First-principles data

PET-OMAD-S (machine-learned potential) run on Ga5AsSb4 [#160] finished: enthalpy of formation = -0.1 eV per atom
r²SCAN run on WNbSi2 [#26] finished: enthalpy of formation = -0.3 eV per atom
MACE-MPA-0 (machine-learned potential) run on BaK2S2 [#164] finished: enthalpy of formation = -1.4 eV per atom
rev-vdW-DF2 run on Sc4C2Ge [#160] finished: enthalpy of formation = -0.2 eV per atom
rev-vdW-DF2 run on ZrSSe [#156] finished: enthalpy of formation = -1.6 eV per atom
PW91 run on TiWCN [#160] (remark: doubtful: it includes the strain energy of another functional's geometry) finished: enthalpy of formation = -0.7 eV per atom
r²SCAN run on YPd3N2I2 [#9] (remark: doubtful: it includes the strain energy of another functional's geometry) finished: enthalpy of formation = -0.3 eV per atom
PBEsol run on Fe3Ni5Pt8 [#38] finished: enthalpy of formation = -0.1 eV per atom